Simulation summary

FeCoTl2Te4 in I-42m, no. 121; DFT (r2SCAN); total magnetic moment per atom 0.1 μ_B/atom
Ag3I2Br in Pmmm, no. 47; r2SCAN+rVV10; total magnetic moment per atom 0.0 μ_B/atom
HgKBr3 in P213, no. 198; DFT (r2SCAN); total magnetic moment per atom 0.0 μ_B/atom
In3Y2N5 in P21, no. 4; DFT (r2SCAN); total magnetic moment per atom 0.0 μ_B/atom
YNi5GeSi2 in Cmcm; DFT (r2SCAN); total magnetic moment per atom 0.0 μ_B/atom
Au6Ba5P6 in P-31m, no. 162; DFT (r2SCAN); total magnetic moment per atom 0.0 μ_B/atom
Fe2ScSi2 in I4/mmm, no. 139; DFT (r2SCAN); total magnetic moment per atom 1.0 μ_B/atom
Zr5Ge3B in P63/mcm, no. 193; DFT (r2SCAN); total magnetic moment per atom 0.0 μ_B/atom
Li2OH3F3 in Cmc21, no. 36; DFT-PBE; total magnetic moment per atom 0.0 μ_B/atom
AlMoO7I in P3, no. 143; r2SCAN+D4; total magnetic moment per atom 0.0 μ_B/atom
calcium fluoroberyllate in I41/amd, no. 141; r2SCAN+rVV10; total magnetic moment per atom 0.0 μ_B/atom
K2Pb2S3 in I213; r2SCAN+rVV10; total magnetic moment per atom 0.0 μ_B/atom
V2O3F in Imma, no. 74; r2SCAN+U; total magnetic moment per atom 0.5 μ_B/atom
FeMnNiO4 in Imma, no. 74; r2SCAN+U; total magnetic moment per atom 0.1 μ_B/atom
Ni3FeTmB4 in Pmn21, no. 31; DFT-PBE (remark: 4f moments left out); total magnetic moment per atom 0.0 μ_B/atom
As2Se2S in Cm; HSE06+D3; total magnetic moment per atom 0.0 μ_B/atom